Computed values

When Si-terminated hexagonal MoSi2(10-11) with one Mo atom 4.6 Å below the surface replaced by Ru is calculated with rev-vdW-DF2 (remark: this method missed its lab check on pure metals), the substitution energy of Ru for Mo relative to bulk Ru and bulk Mo is 0.20 eV. When I in place of one Si atom in the top plane of the Si-terminated C49-TiSi2(021) surface (axes a < c < b, I relaxes off the site) is calculated with r2SCAN+rVV10 on rescaled rev-vdW-DF2 geometries (remark: the same calculation in rev-vdW-DF2 missed its lab check on pure metals; the real surface would probably be partly covered by its own adatoms), the substitutional formation energy E_f (μ_I from gaseous HI minus 1/2 H2, μ_Si from bulk solid Si) is -1.85 eV and the segregation energy ΔE_seg referenced to a like site 5.4 Å beneath the surface (negative values favour this site) is -5.53 eV. When Mg_Ru in Ru(10-10) (site depth 3.0 Å) is calculated with BEEF-vdW on rescaled rev-vdW-DF2 geometries (remark: the same calculation in rev-vdW-DF2 missed its lab check on pure metals), the substitution energy of Mg for Ru relative to bulk Mg and bulk Ru is 0.54 eV and the segregation energy ΔE_seg referenced to a like site 4.6 Å beneath the surface (negative values favour this site) is -0.03 eV. We ran rev-vdW-DF2 on substitutional P at the Ni site 0.1 Å below the Ni/Si-terminated NiSi(010) surface (cell edges b₀ < a₀ < c₀, P sits off the site in the optimized structure) (remark: this method missed its lab check on pure metals; metastable, as a structure with a displaced host atom lies lower) and found that its substitution energy of P for Ni (P referenced to gas-phase PH3 minus 3/2 H2, Ni to ferromagnetic bulk Ni) is -0.04 eV and its segregation energy ΔE_seg referenced to a like site 5.0 Å beneath the surface (negative values favour this site) is -2.64 eV. When substitutional Ru at the Al site 5.5 Å below the Al-terminated γ-TiAl(110) surface (orientation given in four-atom-cell notation) is calculated with r2SCAN+rVV10 on rescaled rev-vdW-DF2 geometries (remark: the same calculation in rev-vdW-DF2 missed its lab check on pure metals; the slab may have a lower magnetic state), the substitution energy of Ru for Al relative to bulk Ru and bulk Al is -0.12 eV. We ran RPBE on rescaled rev-vdW-DF2 geometries on one Nb atom replacing one Si atom 4.5 Å under the Si-terminated (111) face of CoSi2 (remark: the same calculation in rev-vdW-DF2 missed its lab check on pure metals; the thin clean slab is slightly more stable with its upper planes slid) and found that its substitution energy of Nb for Si relative to bulk Nb and bulk Si is 0.45 eV and its segregation energy ΔE_seg referenced to a like site 6.1 Å beneath the surface (negative values favour this site) is 0.03 eV. When Ge_Cu in Cu(111) (site depth 2.1 Å) is calculated with r2SCAN+rVV10 on rescaled rev-vdW-DF2 geometries (remark: the same calculation in rev-vdW-DF2 missed its lab check on pure metals), the substitution energy of Ge for Cu relative to bulk Ge and bulk Cu is 0.08 eV and the segregation energy ΔE_seg referenced to a like site 4.1 Å beneath the surface (negative values favour this site) is 0.09 eV. When W_Ir in Ir(100) (site depth 1.8 Å) is calculated with RPBE on rescaled rev-vdW-DF2 geometries (remark: the same calculation in rev-vdW-DF2 missed its lab check on pure metals; the real surface reconstructs, unlike this one), the substitution energy of W for Ir relative to bulk W and bulk Ir is -1.43 eV and the segregation energy ΔE_seg referenced to a like site 3.8 Å beneath the surface (negative values favour this site) is -0.50 eV.